{"compound": "Co1 La1 N2", "space_group": "P4/nmm", "method": "DFT (r2SCAN)", "net spin moment [μB/atom]": 0.00}
{"compound": "Al2 S4 Sr1", "space_group": "Fddd", "method": "DFT (r2SCAN)", "net spin moment [μB/atom]": 0.00}